First-principles data

threefold-coordinated Si atom bonded to two Si and one O, close to the HfSiO₄/Si(001) interface (0.6 Å into the Si from interface 2, the lower (001) face of Si against HfSiO4, total charge -1, reaction: Si-H + H in a bond of the channel → bare Si + H2) was studied in r2SCAN meta-GGA (remark: one path at one site in one model; the bonds that change differ from those named; only H's modes are counted, with one too many at the saddle; the same calculation in HSE06 missed its lab check), where its vibrational zero-point term in the forward activation barrier for ¹H equals -0.080 eV, its zero-point vibrational energy (ZPVE) correction to the forward barrier height, deuterium case equals -0.057 eV, its ZPE(transition state) − ZPE(final state) for hydrogen equals -0.035 eV, its zero-point energy correction to the reverse barrier for deuterium equals -0.024 eV, its zero-point vibrational energy (ZPVE) correction to the energy of reaction, with H equals -0.046 eV and its ΔZPE of reaction for D equals -0.032 eV.